Computed values

## Ta-Nb-Mn compound TaNbMn₄ (F4̄3m, No. 216), point defect V_Nb×, simulation box of 24 atoms
GGA-PBEsol results
mean radial shift ⟨Δr⟩ of the defect's first neighbours (negative if inward): -0.054 Å
greatest distance moved by any host atom: 0.142 Å

## LaFeSi (lanthanum iron silicide) (P4/nmm, No. 129), point defect Laᵢ×, simulation box of 24 atoms
r²SCAN results
N(E) within ~0.4 eV of EF: 0.645 states/eV per atom

## YNbO₄ (yttrium niobate) (P2/c, No. 13), (001) surface plane, thickness t = 7.9 Å
SCAN results
remark: doubtful: it includes the strain energy of another functional's geometry
surface energy γ: 1.05 J m-2

## HgZnSe₂ (mercury zinc selenide) (P3m1, No. 156), (112̄0) surface plane, thickness t = 8.3 Å
GGA-PBEsol results
ionisation energy: 5.63 eV

## IrGe (iridium germanide) (Pnma, No. 62), (001) surface plane, thickness t = 12.5 Å
WC results
remark: doubtful: it includes the strain energy of another functional's geometry
surface energy γ: 1.68 J m-2

## rock-salt hafnium nitride(001) surface, thickness t = 9.0 Å
PW91 results
remark: doubtful: it includes the strain energy of another functional's geometry
surface energy γ: 1.49 J m-2

## Al2PAs (R3m), neutral Al-on-P antisite (site 2 of 2), 32-atom cell, from the pure elements
PET-OMat-S (machine-learned potential) results
energy of formation: 3.82 eV

## Cs₂IrCl₆ (cesium hexachloroiridate(IV)) (Fm3̄m, No. 225), (111) surface plane, thickness t = 17.5 Å
GGA-PBE results
N(E) within ~0.2 eV of EF: 0.760 states/eV per atom
spin polarization around the Fermi energy: -86.26 %
maximum local spin moment: 0.561 μ_B

## Fe-Co-Pd compound FeCoPd₂ (Pmmm, No. 47), (110) surface plane, thickness t = 4.4 Å
r²SCAN results
magnetization M: 1.53 Bohr magnetons per atom

## L10 NiFe (P4/mmm)
GGA-PBEsol results
a: 2.473 Å
length of lattice vector c: 3.523 Å
calculated density: 8.824 g cm⁻³
average distance from each atom to its closest neighbor: 2.473 Å
shortest interatomic distance: 2.473 Å
measured: a = 2.533, c = 3.582 Å (tetrataenite, tetraauricupride type, primitive tetragonal cell, Z=1); NiFe (tetrataenite, P4/mmm): density = 8.28 g/cm³

## zinc-blende indium arsenide, point defect Asᵢ×, simulation box of 32 atoms
GGA-PBE results
greatest distance moved by any host atom: 1.364 Å

## Ni₄GeSi₃ (Pm, No. 6)
SevenNet-0 (machine-learned potential) results
K0: 157 GPa

## HfTa2NbO8 (Imm2)
GGA-PBE results
cell volume per atom: 12.2 Å3/atom

## Ti2CO (R-3m), neutral Ti vacancy, 28-atom cell, from the pure elements
GGA-PBE results
remark: doubtful: it includes the strain energy of another functional's geometry
energy of formation: 2.90 eV

## Ti-Cr-Fe-Ni compound Ti₄CrFe₂Ni (R3m, No. 160)
GGA-PBE results
single-crystal elastic constant C33: 260.5 GPa
single-crystal elastic constant C44: 84.65 GPa
Poisson's ratio νH in the Hill approximation: 0.320
polycrystalline longitudinal sound velocity: 6.492 km s⁻¹
polycrystalline shear wave velocity: 3.342 km s⁻¹
θD from the mean sound velocity: 470.8 K

## TiVC₂ (titanium vanadium carbide) (R3̄m, No. 166), (101̄0) surface plane, thickness t = 5.2 Å
r²SCAN results
E_vac − EF: 4.14 eV